Calculated properties

Task: estimate the DFT-PBEsol result for VMo3Cu4Al4 (I4mm, no. 107).
Answer: average volume per atom 13.7 Å3/atom